Formula; Space group; Case; Theory; Remark; Density of electronic states g(E) within roughly 0.4 eV on either side of the Fermi level [states/eV per atom]
Ca2MgPt4Ge3; C222; -; r2SCAN meta-GGA; doubtful: the cells may differ in a second way, such as a distortion that only some of them made, so their differences needn't come from the stated change; 0.475
GePt5Sc2; Pbam; Sc-site Hf, 1-in-8 replacement; MS-B86bl; -; 0.548